Simulation summary

Task: estimate the hybrid DFT (HSE06) result for Pb2CdSe2Te(010) surface (Immm) (film thickness 12.1 Å).
Answer: theoretical minimum direct band gap 0.776 eV

Task: estimate the EV93 result for Ag2SiTe3(010) surface (P2_1/c) (film thickness 7.3 Å).
Answer: E_vac − E_VBM 4.63 eV

Task: estimate the hybrid DFT (HSE06) result for B6P3AsSb2 (Cm).
Answer: theoretical widest band gap in the vicinity of the Fermi level 1.212 eV and theoretical E_LUMO − E_HOMO 1.212 eV

Q: What does DFT (r2SCAN) give for InAl2P2As(010) surface (Cm) (film thickness 6.0 Å)?
A: The E_vac − E_VBM is 5.65 eV.

Q: What does DFT (r2SCAN) give for the (11-20) surface of IrNiSi4 (R-3m) (3.9 Å film)?
A: The workfunction is 4.76 eV.

Q: What does r²SCAN+rVV10 give for Bi_Ge in K3H2GeNO3 (P-1) (1 out of 4)?
A: The theoretical widest band gap in the vicinity of the Fermi level is 1.844 eV and the theoretical E_LUMO − E_HOMO is 0.940 eV.

Q: What does DFT (r2SCAN) give for neutral V_Ca in BaCaN4 (C2) (periodic cell with 24 atoms)?
A: The electronic DOS in a window of about ±0.4 eV centered on the Fermi energy is 0.460 states/eV per atom.

Task: estimate the optB88-vdW result for the (110) surface of Zr3TiRh4 (P4/mmm) (11.0 Å film).
Answer: electronic DOS in a window of about ±0.2 eV centered on the Fermi energy 0.936 states/eV per atom

Task: estimate the DFT (LDA) result for a (110)-oriented film of MoMn2Al (ca. 8 Å thick, outermost aluminum exchanged for tin).
Answer: electronic DOS in a window of about ±0.2 eV centered on the Fermi energy 0.960 states/eV per atom, DOS spin polarization near EF -42.90 % and maximum atom-resolved spin moment 1.520 μ_B

Task: estimate the WC result for the (100) surface of Nb2WSi2 (P4/mbm) (9.8 Å film) (remark: doubtful: it includes the strain energy of another functional's geometry).
Answer: specific surface energy 2.69 J/m²

Q: What does DFT (PBEsol) give for Be2GeSiAs4 (I-4)?
A: The directional harmonic mean hole mass ⟨1/mh*⟩⁻¹ is 0.196 m_0, the Voigt–Reuss–Hill shear modulus is 55.18 GPa, the E_VRH is 134.2 GPa, the single-crystal elastic constant C11 is 132.4 GPa, the single-crystal elastic constant C12 is 52.62 GPa and the single-crystal elastic constant C13 is 51.34 GPa.

Q: What does DFT (LDA) give for SrInBi2 (P4/mmm)?
A: The electronic DOS in a window of about ±0.4 eV centered on the Fermi energy is 0.489 states/eV per atom.

Task: estimate the hybrid DFT (HSE06) result for Mn_Cu in SrCuO2 (Cmcm) (1 out of 8) (remark: doubtful).
Answer: DOS spin polarization near EF -30.04 % and total spin moment per cell 7.2 μ_B

Task: estimate the DFT (r2SCAN) result for Ge_Si (next to 6 Hf, 2 Pd and 1 Si) in Hf3Pd4Si4 (Immm) (doped with 5% germanium).
Answer: electronic DOS in a window of about ±0.4 eV centered on the Fermi energy 0.299 states/eV per atom

Q: What does DFT (LDA) give for a (100)-oriented film of CaPd4In2 (slab thickness of about 8 Å, indexed in the ordered cell, In atoms nearest the surface replaced with Ga)?
A: The workfunction is 4.47 eV.

Q: What does hybrid DFT (HSE06) give for PtCuAl6 (Pmmm)?
A: The incompressibility is 108 GPa.

Q: What does mBEEF give for neutral Al_Y (4-fold site) in Y3Al2 (P4/mbm) (supercell size: 30 atoms, chemical potential limit: Al-rich) (remark: doubtful: it includes the strain energy of another functional's geometry)?
A: The defect formation energy is -0.78 eV.

Q: What does DFT (PBEsol) give for ScTiIr (Pnma)?
A: The Debye temperature ΘD from the average sound velocity is 270.4 K.

Q: What does DFT (LDA) give for a sheet of MoSeTe (P63mc) (1 layer) (remark: doubtful)?
A: The electron affinity χ is 4.43 eV.

Task: estimate the DFT (PBEsol) result for Mn_V in V2Ru3 (I4/mmm) (1 out of 10).
Answer: electronic DOS in a window of about ±0.4 eV centered on the Fermi energy 0.895 states/eV per atom, DOS spin polarization near EF 1.43 %, total spin moment per cell 3.045 μ_B and maximum atom-resolved spin moment 2.883 μ_B

Task: estimate the PBEsol+D3(BJ) result for CsRbCa2As2 (P4mm).
Answer: electron effective mass m* 0.24 m_0

Task: estimate the vdW-DF2 result for Mg_Bi in CaBi2O4 (C2/m) (1 out of 8).
Answer: total spin moment per cell 0.999 μ_B and maximum atom-resolved spin moment 0.146 μ_B

Task: estimate the DFT (LDA) result for Rh4Ni2In2BC (I4/mmm).
Answer: theoretical bandgap 0.00 eV

Task: estimate the DFT (r2SCAN) result for Zr2CoGe(100) surface (P2_1/m) (film thickness 10.1 Å).
Answer: mean NN distance 2.534 Å, film thickness measured between the outermost atomic centers 7.701 Å and min. internuclear distance 2.413 Å